ZrNiAl2 (space group Pnma) was studied in r2SCAN, where its nearest neighbours (Ni–Al) equals 2.40 Å and its nearest neighbours (Zr–Ni) equals 2.64 Å.